AlBNP in P3m1, trigonal, Sn incorporated on the Al sublattice (Sn_Al), 1 of 9 replaced by PBE+D3(BJ) (remark: doubtful: the moment doesn't fit the electron count, so bands are partly filled on this k-mesh) → total spin magnetic moment of the cell 0.555 μB, largest on-site spin moment 0.035 μB
β-GaSe in P6_3/mmc, hexagonal, ultrathin sheet, layer count 1 by DFT (LDA) → electron effective mass 0.15 m_0
SnBiSbTe4 in R3m, sheet, 2 layers by r2SCAN+rVV10 → electron effective mass 0.16 m_0
LiRh2As in Fm-3m, cubic, (110) facet, 4.1 Å thick layer by r2SCAN+rVV10 → theoretical VBM–CBM gap 0.00 eV
hcp Ag in P6_3/mmc, hexagonal, (10-10) facet, 7.4 Å thick layer by revPBE → mean density of states in a window of roughly ±0.2 eV centred on EF 0.286 states/eV per atom
marcasite-type RuP2, (010) facet, 11.7 Å thick layer by DFT (PBEsol) → conduction band minimum below the vacuum level 5.04 eV
TiReGe in P31m, neutral Ge-on-Ti antisite, 27-atom cell, from the pure elements by DFT (PBEsol) (remark: doubtful: it includes the strain energy of another functional's geometry) → energy of formation 3.42 eV
δ-Al3Ni2 in P-3m1, trigonal by DFT (PBE) → formation energy per atom -0.62 eV atom⁻¹ [experiment: formation enthalpy = -282.4 kJ/mol (hexagonal, 298 K)]